crystal	case	theory	remark	result
methyl-terminated amorphous SiO$_2$ with residual OH (2.8 Si-CH$_3$ and 1.4 OH per nm²), a model of SiOCH	reaction OH* + iPrOH → OiPr* + H2O (iPrOH = isopropanol), 1.45 nm² cell, gas at 10 Pa	transition-state theory on optB88-vdW//r2SCAN+rVV10	r2SCAN+rVV10 missed its lab check on sticking probabilities; one patch of a glass that a learned potential made; the slab may have a lower form	Arrhenius activation energy of the reaction from the adsorbed state (250 °C) 1.27 eV; log10 of the rate constant of the reaction from the adsorbed state in s⁻¹ (250 °C) -0.8; log10 of the reverse rate constant in s⁻¹ (250 °C) 0.8; log10 of the reaction probability per collision (250 °C) -9.6
amorphous Si$_3$N$_4$ surface with 4.3 NH$_2$ nm⁻² and 4.3 NH nm⁻²	reaction N-H* + HfCl4 → N-HfCl3* + HCl at a full inhibitor layer of benzenethiol (bound by PhSH + NH2* → C6H5S* + NH3; 3.4 per nm²), less one molecule per cell,, 1.16 nm² cell, gas at 10 Pa	transition-state theory on HSE06-D3(BJ)//r2SCAN+rVV10	not checked against measurements; its edge-sharing tetrahedra may be unusually reactive; one patch of a glass that a learned potential made; the slab has a lower form; with estimated vibrations	Arrhenius activation energy of the reaction from the adsorbed state (250 °C) 1.51 eV; log10 of the rate constant of the reaction from the adsorbed state in s⁻¹ (250 °C) -1.4; log10 of the reverse rate constant in s⁻¹ (250 °C) 6.8; Arrhenius activation energy of desorption of the gaseous product (250 °C) 0.38 eV; log10 of the rate constant of desorption of the gaseous product in s⁻¹ (250 °C) 12.1; log10 of the reaction probability per collision (250 °C) -5.2
clean W(110)	reaction Hf(OtBu)4 → C16H35HfO4* + H* (by C-H scission; Hf(OtBu)4 = tetrakis(tert-butoxo)hafnium) at a full inhibitor layer of bis(dimethylamino)dimethylsilane (bound by SiMe2(NMe2)2 → SiC4H12N* + C2H6N*; 1.3 per nm²), less one molecule per cell,, 1.48 nm² cell, gas at 10 Pa	transition-state theory on r2SCAN+rVV10	not checked against measurements; crowded by its periodic images; with estimated vibrations	Arrhenius activation energy of the reaction from the adsorbed state (250 °C) 0.58 eV; log10 of the prefactor of the reaction from the adsorbed state in s⁻¹ (250 °C) 13.1; log10 of the rate constant of the reaction from the adsorbed state in s⁻¹ (250 °C) 7.5
OH-terminated amorphous HfO$_2$ (6.7 OH nm⁻²)	reaction O-H* + MoCl5 → O-MoCl4* + HCl at a full inhibitor layer of acetylacetone (enol) (bound by Hacac + OH* → C5H7O2* + H2O; 3.3 per nm²), less one molecule per cell,, 1.19 nm² cell, gas at 10 Pa	transition-state theory on r2SCAN+rVV10	not checked against measurements; one patch of a glass that a learned potential made; with estimated vibrations	Arrhenius activation energy of the reaction from the adsorbed state (400 °C) 0.47 eV; log10 of the prefactor of the reaction from the adsorbed state in s⁻¹ (400 °C) 12.0; log10 of the rate constant of the reaction from the adsorbed state in s⁻¹ (400 °C) 8.5; log10 of the reverse rate constant in s⁻¹ (400 °C) 6.7; log10 of the reaction probability per collision (400 °C) -3.0